PbSn (space group I-4m2); PW91; mean density of states in a window of roughly ±0.2 eV centred on EF 0.586 states/eV per atom; mean magnitude of the group velocity on the Fermi surface 11.48 10⁵ m/s
ZrTiN2 (space group P4/mmm); PBEsol; mean density of states in a window of roughly ±0.2 eV centred on EF 0.424 states/eV per atom; mean magnitude of the group velocity on the Fermi surface 7.162 10⁵ m/s
Ta2N2PCl (space group Pc), biaxially strained by -1% in the (010) plane; PET-MAD-S 1.6 (machine-learned potential); cell volume per atom 14.1 A^3/atom
BVO4 (space group I-4), 2 GPa; MS2; computed direct band gap 3.301 eV